First-principles data

Formula	Space group	System	Method	Remark	Result
Ti<sub>3</sub>Co<sub>4</sub>Al	P4/mmm, no. 123	Si<sub>Al</sub> defect, 1-in-4 replacement	PBEsol	-	density of states within about 0.4 eV of the Fermi level 0.899 states/eV per atom; spin polarisation near the Fermi level 17.40 %; net spin moment of the cell 10.7 μB; largest spin moment on one atom 0.739 μB
Sc<sub>2</sub>NbB<sub>6</sub>	P6/mmm, no. 191	C<sub>B</sub> defect, with 16.7% carbon	PBEsol	doubtful: the average over energy may be far from the value at the Fermi level itself, and can even change the other way	density of states within about 0.4 eV of the Fermi level 0.130 states/eV per atom